Calculated properties

formula, space group, system, functional, remark, result
"substitutional Cu (for Si) at the B20-CoSi/WC-TaN (001)/(0001) coincidence interface, TaN Ta-terminated", -, "on the highest-compression Si site, 1 solute per 1.54 nm², 8:21 surface-cell ratio, 0° in-plane rotation, TaN under -0.5% and -1.5% strain", r²SCAN, "not checked against measurements; an idealized interface, with no sites tried inside the TaN; r2SCAN probably overstates its magnetism; the host has moments that may be an artifact; the interface was relaxed in a higher electronic state", E_seg vs. substitutional solute in bulk CoSi (E_seg < 0: segregation favored) -0.02 eV
the reaction Co(acac)2(g) + 9/5 SiH4(g) → Co(s) + 9/5 SiH3OC(CH3)(CHC(CH3)(O))(g) + 1/5 CO2(g) + 4/5 CH4(g), -, acac: acetylacetonate, rev-vdW-DF2, "this method missed its lab check, putting depositions too far uphill", ΔE_elec of reaction -1.72 eV; ΔG at 200 °C with each gas at 1 bar -1.75 eV; ΔG at 300 °C with each gas at 1 bar -1.79 eV; ΔG at 400 °C with each gas at 1 bar -1.82 eV
wurtzite AlN with Ca on 8.33% of the cation sites and Hf on 8.33% of the cation sites, -, "(0001) film at 0% biaxial strain, one quasi-random Al40Ca4Hf4N48 cell, uniform polarization reversal through the layered hexagonal structure", r²SCAN, not checked against measurements, "switching barrier Eb 369.7 meV per formula unit; ΔE between final and initial polarization states, E_final − E_initial, with dopants kept on their original sites 16.0 meV per formula unit; ferroelectric polarization Ps along c, half of the total reversal 2P_s 122.6 μC/cm²"
gallium nitride (GaN), F-43m, "(110) slab, outermost N atom of a relaxed 1×1 slab, Ga–N-terminated on both sides, thickness 19.1 Å, interlayer spacing 1.59 Å at the cleavage plane", r²SCAN, -, outward displacement from the ideal bulk position 0.02 Å; in-plane displacement from the bulk position 0.01 Å; net Bader charge -1.53 e; closest N-Ga contact 1.842 Å
a shorted capacitor of tetragonal (P42/nmc) ZrO2 (100) between O-ended IrO2(100) electrodes, -, "8 cation planes thick, clamped to the polar phase's lattice, pseudocubic indices, fourfold axis in the plane along the polar phase's long axis, rutile IrO2 strained to fit the film, single domain, at the wider of its two interfaces", r²SCAN+rVV10, not checked against measurements; the film reconstructed here, "areal density of Zr(film)–Ir(electrode) contacts 15.0 per nm²; minimum distance between Zr in the film and Ir in the electrode 2.76 Å; average Zr–Ir contact length (Zr in the film, Ir in the electrode) 3.39 Å"
cassiterite (tin dioxide), -, "vanadium at the Sn position, spin state with total moment 1 μB for defect charge 0 and 2 μB for defect charge -1", HSE06, such values missed their lab check, "relaxation energy in charge state 0, from the equilibrium geometry of charge state -1 0.87 eV; electron–phonon coupling strength (Huang–Rhys factor) in charge state 0, from the geometry of charge state -1 12; energy of the effective phonon mode at charge 0, 1D configuration coordinate for the 0/-1 transition 69 meV; relaxation energy in charge state -1, from the equilibrium geometry of charge state 0 0.87 eV; electron–phonon coupling strength (Huang–Rhys factor) in charge state -1, from the geometry of charge state 0 12; energy of the effective phonon mode at charge -1, 1D configuration coordinate for the 0/-1 transition 67 meV"
otherwise H-terminated Si(001)-(2×1) with rebonded SB steps, -, "reaction Br* + H* → HBr(g) (recombinative desorption) at the two atoms of the upper terrace's last dimer (Si-Br and Si-H), 4.73 nm² surface cell", r²SCAN+rVV10, this method missed its lab check on barriers; a structure isn't fully relaxed; no saddle was found, E_act 3.01 eV
the aqueous cleavage of the Ge-O bond of Ge(OH)3-OSiH3 (a cluster model of SiGe's oxide) by water, -, "6 further explicit waters, in pure water, associative path", ωB97M-V/C-PCM//B3LYP-D4, this method missed its lab check, G(product complex) − G(separated reactants) at 25 °C 24.3 kJ mol⁻¹
gas-phase ion-pair formation e⁻ + SbMe2(tBu) → SbMe(tBu)⁺ + CH3⁻ + e⁻, -, -, r²SCAN-D4//ωB97X-D3(BJ), not checked against measurements, thermochemical threshold Eth(0 K) 9.63 eV
"lone O2 molecule on a substrate-free, pristine SiO2 sheet with the hexagonal bilayer structure", -, at the TS for diffusion through the layer, r²SCAN+rVV10, -, "widening of the pore, nearest-O in-plane shift away from the guest, averaged 0.04 Å; widening of the pore, nearest-Si in-plane shift away from the guest, averaged 0.02 Å"
Ni3Si, Pm-3m, "P trapped at a vacancy of Ni, P next to 11 Ni and 1 Si, one Si atom moved from its own site to a site of Ni", PBEsol on rescaled r²SCAN geometries, "not checked against measurements; the small cell strains the interstitial, raising its energy", "binding energy Eb between the vacancy and the P interstitial (zero-point vibrations omitted, positive if binding is favourable) 4.28 eV; trapping energy of interstitial phosphorus at the vacancy (positive if trapping is favourable, including r2SCAN zero-point energy) 4.31 eV"
MgZn3Se4, P-43m, "S at the Se position, ordered compound, μi set to the pure elements", rev-vdW-DF2 with HSE06 band edges, not checked against measurements, formation energy ΔEf with the Fermi level at the center of the bandgap -0.35 eV; preferred defect charge q with the electron chemical potential at mid-gap 0.00 e
RuAl(110) surface carrying 4.0 Cl atoms per nm² on its terrace, -, "etch step *RuCl3 + *Cl → RuCl4(g) (the Ru is an adatom, and takes Cl from the terrace), 1.00 nm² surface cell", rev-vdW-DF2//r²SCAN+rVV10, not checked against measurements; its electronic state is in doubt; r2SCAN+rVV10's magnetism here may be an artefact, reaction energy excluding product desorption -0.50 eV
initially clean Mo(100) with 1.3 N atoms added per nm², -, "recoil ejection of MoN from the surface, kick along the outward normal to the group MoN as a whole with ligands that it shared with its neighbours, which has 9 Mo-Mo and 4 N-Mo bonds to the surface and whose Mo lies 0.60 Å below the highest atom, 0.79 nm² cell at 0 K", r²SCAN molecular dynamics, not checked against measurements; r2SCAN probably overstates the slab's magnetism, est. post-escape outward K.E. of Mo (recoil energy 8.047 eV) 0.33 eV; est. post-escape outward K.E. of Mo (recoil energy 8.49 eV) 0.81 eV; est. post-escape outward K.E. of Mo (recoil energy 9.438 eV) 1.75 eV; est. post-escape outward K.E. of Mo (recoil energy 15.73 eV) 7.29 eV
product complex of the vapor-phase ligand redistribution RuCl2(CO)3 + Zn(C2H5)2 → Ru(C2H5)Cl(CO)3 + Zn(C2H5)Cl, -, 2S+1 = 1, ωB97X-D3(BJ), -, Zn-Cl internuclear distance for the bond formed in going from reactants to products 2.31 Å; bond order (Mayer) of the Zn–Cl bond formed on going from reactants to products 0.54
Hf(CH3O)(CH3)* → Hf(CH3O)* + CH3* on Hf/N-terminated HfN(100), -, -, optB88-vdW//rev-vdW-DF2, this method puts whole depositions too far uphill, reaction energy with each species adsorbed separately 0.94 eV
the aqueous cleavage of the Si-O bond of Si(OH)2-O in the ring Si(OH)2O(SiH2O)2 (a cluster model of strained SiO2) by HF with HCl, -, "3 further explicit waters, etchant at 1 mol/L, its parts already together, associative path", r²SCAN-D4/SMD//B3LYP-D4, "this method missed its lab check; in ωB97M-V/SMD it lies below a neighboring minimum, so is no barrier from that side", "G_rel of the 3rd TS (Si–O bond scission with H transfer, T = 25 °C, zero at isolated reactants) 36.5 kJ mol⁻¹"
amorphous gallium-zinc oxide (2:1 Ga:Zn), -, "Ga atom (with a share of the trapped electrons; neighbours O at 1.88, 1.89, 2.17 and 2.28 Å; nearest metal Zn at 2.30 Å; 2.79 Å from the defect) at an O vacancy holding one H (charge -1; as H on metal; the missing O was bonded to 3 Ga; nearest metals Ga at 1.5 Å, Ga at 2.0 Å, Zn at 2.7 Å, Ga at 2.8 Å and Zn at 3.4 Å)", r²SCAN, "such values missed their lab check; a learned potential made the glass; metals trap two of the electrons; the sign means little, as η is near 1", ⁷¹Ga quadrupolar coupling constant C_Q 34.8 MHz; EFG asymmetry parameter η 0.93
decomposition of Al(C2H5)3* to Al(C2H5)2* + C2H5* on acac-covered Al/Sc-terminated Al3Sc(111) at 2.5 acac/nm², -, "2.03 nm² cell, acac: acetylacetonate", r²SCAN+rVV10//rev-vdW-DF2, "the same calculation in rev-vdW-DF2 missed its lab check on clean surfaces' barriers; the layer rearranges into a higher form than its reference, and a lower one may exist; any barrier to entering the layer is left out", ETS − E(gas-phase reactant) -0.63 eV
a-In–Ga–Zn–O with cation ratio In:Ga:Zn = 2:1:2, -, "O atom (bonded to 1 In and 3 Zn at 1.96 to 2.10 Å), defect-free quenched configuration #6", r²SCAN, such values missed their lab check; a learned potential made the glass, ¹⁷O quadrupole coupling C_Q (eQV_zz/h) 2.69 MHz; EFG asymmetry parameter η 0.45
tantalum carbide (TaC), Fm-3m, "free-standing [100] nanowire (d = 0.62 nm), 12 atoms per unit cell, composition Ta6C6, T = 300 K, transport along the wire axis", r²SCAN, not checked against measurements, ballistic conductance Gb 3.87 G₀; conductance per unit cross-section in the ballistic limit 1.00 ×10¹⁵ S/m²; bulk-normalized ballistic conductance per area 1.07; electrical conductivity normalized to the bulk value for the same constant relaxation time 0.683
a-In–Ga–Zn–O with cation ratio In:Ga:Zn = 4:1:1, -, "O atom (neighbours Ga at 1.88 Å (which has 4 O), Zn at 1.98 Å (4 O), In at 2.12 Å (6 O)), melt-quench model no. 7, without defects, 1 eV smearing, energy calibration from the experimental ZnO peak position", r²SCAN with half a core hole, such values missed their lab check; a learned potential made the glass, "O K-edge XANES onset energy at σ = 0.25 Mb 531.93 eV; O K-edge absorption centroid position in the 528–548 eV window 538.71 eV; location of the 1st of 4 maxima in the O K-edge absorption cross-section 534.6 eV; O K-edge NEXAFS peak energy (2nd peak out of 4) 537.3 eV; E_peak (O K-edge absorption, peak 3 of 4) 543.6 eV; 4th peak energy in O K-XANES (of 4 peaks) 546.5 eV"
thermal ALD cycle Co(CH2CHCH2)(CO)3 → purge → Si2H6 → purge for CoSi2 on the Si-terminated (111) surface of CoSi2, -, "doses: 10 Pa for 2 s then 100 Pa for 10 s, with 5 s purges", a mean-field microkinetic model on rev-vdW-DF2 (worse than guessing on published processes), "this model missed its lab check; growth from the precursor alone may be false; the model has no sink for the precursor's carbon, so any that stays limits growth; self-limited growth, with solid SiC favoured", net growth per cycle (GPC) of Co at 100 °C 0.93 atoms/nm²; net growth per cycle (GPC) of Si at 100 °C 1.9 atoms/nm²
gas-phase protolysis TiCpCl3 + HCOOH → Ti(HCOO)Cl3 + CpH, -, -, ωB97M-V//ωB97X-D3(BJ), this method missed its lab check on transition metals' reaction enthalpies, enthalpy of reaction at 298 K 52.1 kJ mol⁻¹; Gibbs free energy of reaction at 100 °C and 1 bar 51.4 kJ mol⁻¹; Gibbs free energy of reaction at 200 °C and 1 bar 51.4 kJ mol⁻¹; Gibbs free energy of reaction at 300 °C and 1 bar 51.5 kJ mol⁻¹; Gibbs free energy of reaction at 400 °C and 1 bar 51.5 kJ mol⁻¹